## SrPdRuGe2 [F222, No. 22]
vdW-DF2 results
volume: 21.7 Å³/atom